hydroxylated α-quartz SiO<sub>2</sub>(10-10) with 7.6 vicinal Si–OH per nm², band of the O-H stretch of hydrogen-bonded OH bonded to Si (3 modes per cell) at the reacting site before the step O-H* + HfCl4 → O-HfCl3* + HCl, simulation cell of 1.3 nm² by PBEsol (remark: such values missed their lab check in r2SCAN+rVV10) → harmonic band position averaged over modes with intensities as weights 3125 cm-1